Calculated properties

Formula; Case; Functional; Remark; Change in adsorption energy from the clean surface (positive if weaker) [eV]
Ru(acac)2 on Ru(0001) with 15.7 preadsorbed Si atoms per nm²; 1.59 nm² cell, acac: acetylacetonate; RPBE//rev-vdW-DF2; "the same calculation in rev-vdW-DF2 missed its lab check on clean surfaces; the search may have missed a lower arrangement of the layer; it binds differently on the clean surface"; -2.35
Al(CH3)3 adsorbed on Al-terminated RuAl(100) precovered with 2.5 acac per nm²; 1.61 nm² cell, acac: acetylacetonate; rev-vdW-DF2; "this method missed its lab check on clean surfaces; the clean surface's cell may differ in width; it binds differently on the clean surface"; 0.01
O adatom on Rh(111) precovered with 10.2 O atoms per nm²; A = 1.57 nm²; r2SCAN+rVV10//rev-vdW-DF2; "the same calculation in rev-vdW-DF2 missed its lab check on clean surfaces; the slab's lower magnetic state isn't used; the clean surface's cell may differ in width"; 0.84
atomic H adsorbed on Al/Ni-terminated NiAl(110) precovered with 2.4 (Cp) per nm²; A = 1.64 nm²; optB88-vdW//rev-vdW-DF2; "the same calculation in rev-vdW-DF2 missed its lab check on clean surfaces; the search may have missed a lower arrangement of the layer; the clean surface's cell may differ in width"; 0.01